First-principles data

Compound  Space group  System  Method  Remark  Result  measured
CrFeO3  R-3  neutral Cr vacancy, 40-atom cell, from the pure elements  PBE  -  defect formation energy 4.62 eV  -
tetragonal SiO₂  I4₁/amd  point defect Ge_Si, 1 in every 10 substituted  PBEsol  -  a 3.539 Å; unit cell dimension c 8.562 Å; average nearest-neighbor distance at the 6-coordinate dopant site 1.867 Å; relative variation of the volume per atom 2.047 %  -
alpha-Li₃Sb  -  point defect Sbᵢ×, 24-site supercell, μ_Sb at the Sb-rich limit  MACE-MPA-0 (machine-learned potential)  -  defect formation energy 0.54 eV  -
orthorhombic Na₂MnCl₄ (010) surface  Pbam  film 6.0 angstroms in thickness  PBE  -  highest spin moment of any atom 4.339 μ_B  -
monoclinic TiSn₂S₆  C2/m  2D sheet, 2-layer  LDA  -  calculated band gap 0.35 eV  -
hcp Ru (0001) surface  -  film 6.4 angstroms in thickness  PBE  -  average nearest-neighbor distance 2.600 Å; extent of the slab's atomic coordinates along the surface normal 4.142 Å; closest atom–atom distance 2.600 Å  -
cubic Cr (001) surface  Im3̄m  film 7.0 angstroms in thickness  MACE-MPA-0 (machine-learned potential)  -  surface energy 3.44 J/m^2  Cr (Im-3m): mean surface energy = 2.3 J/m² (at the melting point)
trigonal NbVN₂  P3m1  -  MACE-MPA-0 (machine-learned potential)  doubtful: it relaxed to a cell whose proportions differ from the given one's by over 8%  lowest optical phonon frequency at Γ (imaginary shown as negative) 107.6 1/cm  -
monoclinic HfZrH₄ (010) surface  C2/m  film 5.3 angstroms in thickness  LDA  doubtful: it includes the strain energy of another functional's geometry  surface energy 2.09 J/m^2  -
orthorhombic MoW₅ (010) surface  Cmmm  film 20.2 angstroms in thickness  PBE  -  electronic DOS in a window of about ±0.2 eV centered on the Fermi energy 0.577 states/eV per atom  -
CsAg3S2  C2/m  (100) surface, 14.6 Å film  LDA  -  ionization potential 4.20 eV  -
bcc W (111) surface  -  film 6.4 angstroms in thickness  optB86b-vdW  -  E_vac − EF 4.32 eV  work function = 4.41 eV (bcc, (111) face)